First-principles data

According to GGA-PBEsol, LaCuGa4Ge2 in P4/mmm has a net magnetization of 0.00 Bohr magnetons per atom.

At the r²SCAN level, double perovskite La2LiSbO6 shows a net magnetization of 0.00 Bohr magnetons per atom.

According to r2SCAN+rVV10, RaSn(BO3)2 in R-3 has a net magnetization of 0.00 Bohr magnetons per atom.

According to r²SCAN, tetragonal TaBaO2N in P4mm, #99 has a net magnetization of 0.00 Bohr magnetons per atom.